{"formula": "Cs₃Cl₂Br", "sg": "P3̄m1", "xc": "PET-OMat-S (machine-learned potential)", "V/N [Å³/atom]": 39}
{"formula": "NaAg2PS4", "sg": "I-42m", "xc": "LDA", "V/N [Å³/atom]": 21}
{"formula": "BaZrO₂F₂", "sg": "R3m", "xc": "SevenNet-0 (machine-learned potential)", "single-crystal elastic constant C44 [GPa]": 54.84}
{"formula": "PdPtTe₂", "sg": "P3̄m1", "case": "+1.2% uniaxial strain parallel to [11̄00]", "xc": "revPBE", "density of electronic states g(E) within roughly 0.2 eV on either side of the Fermi level [states/eV per atom]": 0.505}